Computed values

Cu4RhSc (space group F-43m), lutetium-for-scandium substitution, substitution level 1/4 | HSE06 | density of states within about 0.4 eV of the Fermi energy: 0.470 states/eV per atom
Y2PoTe (space group P4/mmm) | optPBE-vdW | density of states within about 0.4 eV of the Fermi energy: 0.636 states/eV per atom | enthalpy of mixing ΔH_mix from the Fm-3m end members YPo and YTe: 9.163 meV atom⁻¹
Ti4O5 (space group I4/m), cadmium-for-titanium substitution, with 25% cadmium | PBEsol | density of states within about 0.4 eV of the Fermi energy: 0.427 states/eV per atom
Al6Ga2Co (space group P31m) | PBEsol | density of states within about 0.4 eV of the Fermi energy: 0.287 states/eV per atom
GaTi2C MAX phase (space group P6_3/mmc), lead-for-titanium substitution, substitution level 1/16 | PBEsol | density of states within about 0.4 eV of the Fermi energy: 0.371 states/eV per atom
IrY3 (space group Pnma) | LDA | density of states within about 0.4 eV of the Fermi energy: 1.049 states/eV per atom
In2TiTa5 (space group I4/mmm) | SG4 | density of states within about 0.4 eV of the Fermi energy: 0.750 states/eV per atom | enthalpy of mixing ΔH_mix from the P4/mmm end members Ti3In and Ta3In: 53.37 meV atom⁻¹
YCuIn5 (space group P4/mmm), neutral Y interstitial, 28-atom cell | N12 | density of states within about 0.4 eV of the Fermi energy: 0.403 states/eV per atom
Nb10Ga6C (space group P-31m), Ti substituting for Nb (site 1 of 3), 1 in 30 | mTASK | density of states within about 0.4 eV of the Fermi energy: 0.501 states/eV per atom
Ga2Fe3Mn3 (space group Pmmm) | r2SCAN | density of states within about 0.4 eV of the Fermi energy: 0.611 states/eV per atom | spin polarization P close to the Fermi level: -55.67 % | maximum local spin moment: 3.504 μ_B
silver(II) sulfate (space group P-1), chlorine-for-sulfur substitution, substitution level 1/6 | HISS | density of states within about 0.4 eV of the Fermi energy: 0.277 states/eV per atom
ThPt4Ge12 (space group Im-3), Au substituting for Pt, 1 in 8 | HSE06 | density of states within about 0.4 eV of the Fermi energy: 0.349 states/eV per atom
AlCuNi2 (space group R-3m), silver-for-nickel substitution (next to 3 Al and 9 Ni), with 6.25% silver | PBEsol | density of states within about 0.4 eV of the Fermi energy: 1.022 states/eV per atom | total magnetic moment per cell: 0.000 μ_B | maximum local spin moment: 0.000 μ_B
Au4MgBa2Ge3 (space group C222) | optB88-vdW | density of states within about 0.4 eV of the Fermi energy: 0.441 states/eV per atom
Nb2HfN3 (space group P-6m2), carbon-for-nitrogen substitution (site 1 of 3), substitution level 1/24 | HSE06 | density of states within about 0.4 eV of the Fermi energy: 0.218 states/eV per atom
LaNi2GeN (space group C2/c), neutral N vacancy, 30-atom cell | LDA | density of states within about 0.4 eV of the Fermi energy: 0.608 states/eV per atom